DFT results

Formula & Symmetry & System & Theory & Remark & Result \\
\hline
NTa$_2$ & P$\bar{3}$1m, no. 162 & chlorine trapped by the nitrogen vacancy, the lowest of the inequivalent N sites, Cl next to 6 Ta & RPBE on rescaled r2SCAN geometries & not checked against measurements; the lowest interstitial has a host atom off its site, which may take a high barrier to reach & binding energy of interstitial Cl to the vacancy (positive if they attract, without zero-point energy) 2.31 eV; binding energy of interstitial Cl to the vacancy (positive if they attract, with zero-point energy from r2SCAN) 2.31 eV \\
amorphous Si$_3$N$_4$ with 4.3×10¹⁴ cm⁻² NH$_2$ and 4.3×10¹⁴ cm⁻² NH & - & reaction N-H* + MoO2Cl2 → N-MoO2Cl* + HCl at a full inhibitor layer of acetic acid (bound by AcOH + NH2* → C2H3O2* + NH3; 4.3 per nm²), less one molecule per cell,, 1.16 nm² cell, gas at 10 Pa & transition-state theory on optB88-vdW//r2SCAN+rVV10 & not checked against measurements; its edge-sharing tetrahedra may be unusually reactive; one patch of a glass that a learned potential made; the slab has a lower form; with estimated vibrations & Arrhenius activation energy of the reaction from the adsorbed state (400 °C) 1.18 eV; log10 of the rate constant of the reaction from the adsorbed state in s⁻¹ (400 °C) 4.4; log10 of the reverse rate constant in s⁻¹ (400 °C) 9.9; Arrhenius activation energy of desorption of the gaseous product (400 °C) 0.40 eV; log10 of the rate constant of desorption of the gaseous product in s⁻¹ (400 °C) 12.4; log10 of the reaction probability per collision (400 °C) -3.7 \\